At the PBEsol on r²SCAN geometries level, the coherent twin boundary on (111) in SiC (F-43m) (a rotation twin, under 3% compressive strain along the plane's normal, counting the work against that constant stress) (remark: not checked against measurements) shows a planar fault energy of -3.2 mJ/m².
At the CCSD(T)//ωB97X-D3(BJ) level, the gas-phase dissociation TiCpMe → TiCp + CH3 (remark: not checked against measurements; a ground state's spin is unsure) shows a BDE at 0 K of 3.05 eV.
According to r2SCAN, hexagonal zinc oxide (P6_3mc, No. 186) (wurtzite structure, in shear on (10-10) along [-12-10], other stresses relaxed) has a τ_true(γ = 21%) of 6.69 GPa, a τ_true(γ = 24.5%) of 6.84 GPa, a τ_true(γ = 26.2%) of 6.78 GPa and a τ_true(γ = 28%) of 6.58 GPa.
According to HSE06 on r²SCAN geometries, an O atom (bonded to 2 Ga and 1 Zn; 2.90 Å from the defect) at an O vacancy holding one H (charge -1; as H on metal; the missing O was bonded to 2 In and 1 Zn; nearest metals Zn at 1.4 Å, Ga at 1.5 Å, In at 2.4 Å, Zn at 2.9 Å and Zn at 3.5 Å) in amorphous InGaZnO4 quenched at 3 K/ps (remark: such values missed their lab check; a learned potential made the glass; metals trap two of the electrons, and in HSE06 such forms are almost never as stable as charge +1) has a C_Q(¹⁷O) of 4.21 MHz.
At the HSE06 level, the nitrogen-vacancy pair (N_O–V_O) in monoclinic zirconia (charge 0, spin 1/2, on the O site with 4 Zr at a mean 2.21 Å and the O site with 3 Zr at a mean 2.09 Å, about C1 symmetry, nucleus: O with 3 Zr at 2.06 to 2.15 Å, 3.61 Å from the atom with the most spin) shows a site-projected net spin of p character (PAW sphere) of 0.012 electrons.
According to B2GP-PLYP-D3(BJ)//ωB97X-D3(BJ), the dissociative (e,2e) reaction of gas-phase SeBr3 leading to neutral SeBr2 and the Br⁺ ion (remark: not checked against measurements) has a thermochemical threshold at 0 K of 12.38 eV.
At the r2SCAN level, the 1/2⟨110⟩{001} edge dislocation in cubic zinc sulfide (F-43m, No. 216) (Burgers vector 1/2⟨110⟩, line along ⟨110⟩, glide plane (001), lowest core structure found, dipole array with cores 19 Å apart) (remark: not checked against measurements; depends a little on where the elastic correction puts the line; the crystal between the cell's cores is strongly sheared) shows an E_c at r_0 = b, S/Zn core average of 0.533 eV/Å.
At the r²SCAN+rVV10 level, La-doped rutile TiO2 with 1 La replacing Ti and 1 interstitial Li per 8 formula units (lowest arrangement found, stress-free, space group P1) (remark: not checked against measurements; the rutile cell is partly reconstructed) shows an average bond length at the Ti sites of 1.916 angstrom, a min. Ti bond length of 1.768 angstrom, an effective coordination number of Ti of 5, a maximum deviation of titanium from its ideal crystallographic position of 0.60 angstrom, an average bond length at the La sites of 2.389 angstrom and a min. La bond length of 2.298 angstrom.
At the rev-vdW-DF2 level, the reaction CH2OH(a) → CHOH(a) + H(a) on RhSi(011) in the MnP structure with Si termination (axes b < a < c) shows a TS C···H distance (bond cleavage) of 1.90 angstrom, a TS imaginary mode frequency with a frozen slab (absolute value) of 353 cm-1, a transition-state net Bader charge of the adsorbate of -0.50 e and a ZPE correction to E_a,fwd of -0.16 eV.
According to optB88-vdW//rev-vdW-DF2, the ligand-dissociation step Ru(cyclo[C(CHCH3)CHCHCHCH])* ⟶ Ru* + cyclo[C(CHCH3)CHCHCHCH]* at the Ru(10-11) surface (remark: the same calculation in rev-vdW-DF2 missed its lab check) has a forward activation barrier from the adsorbed reactant of 0.34 eV.
At the PBEsol level, a single W adatom on β-Si3N4(0001) with 6.0 Si-H and 6.0 NH per nm² (including any reaction with the surface) (remark: the same calculation in r2SCAN+rVV10 missed its lab check; it reacts with the surface, and a lower structure may well be missing) shows a binding energy relative to the free atom (positive = bound) of 3.91 eV.
According to ωB97X-D3(BJ), gaseous Zn(OiPr)⁻ (singlet, anion of: isopropoxozinc) has a d(Zn–O) of 2.010 angstrom.